DFT results

We ran r2SCAN+U on Mg3Cr2O6 (magnesium chromium oxide) [C2/m] and found that its mean atomic volume is 9.7 Å³ per atom.

When FeCrBr6 (iron chromium bromide) [Fdd2] is calculated with r2SCAN+rVV10, the ρ is 4.55 g/cc, the energy above the convex hull of competing phases is 1 meV/atom and the cohesion energy is 3.07 eV per atom.

We ran r²SCAN on Mn3S4 (manganese sulfide) [Cmmm] and found that its enthalpy of formation is -0.94 eV per atom.

When Fe5Rh3 intermetallic [Im-3m] is calculated with r²SCAN, the magnetization M is 2.31 μB/atom.